TiMoGe2Si2 in C2, +2.4% biaxial strain in the (100) plane by GGA-PBEsol -> mean atomic volume 14.9 Å³ per atom